- SiO$_2$(101) (α-cristobalite, single SiOH: 4.9 nm⁻²), C atom (in C9H23HfN3; bonded to 3 H and C; one of 3 alike) of the adsorbed product of the step O-Hf(NEtMe)3* + H → O-Hf(NEtMe)2(NMeCHMe)* + H2 (earlier: Hf(NEtMe)4 binds at O-H and loses NEtMe as HNEtMe), coverage 0.61 per nm²: r2SCAN ΔSCF on r2SCAN+rVV10 geometries (remark: not checked against measurements; the product may have lower forms) C 1s photoelectron peak shift on the binding-energy scale, taking C bonded to 3 H and one C in vapor-phase TEMAH as zero -0.04 eV, initial-state part of the C 1s shift (relative to C bonded to 3 H and C in gaseous Hf(NEtMe)4) 0.46 eV, final-state (screening) part of the C 1s shift (relative to C bonded to 3 H and C in gaseous Hf(NEtMe)4) -0.50 eV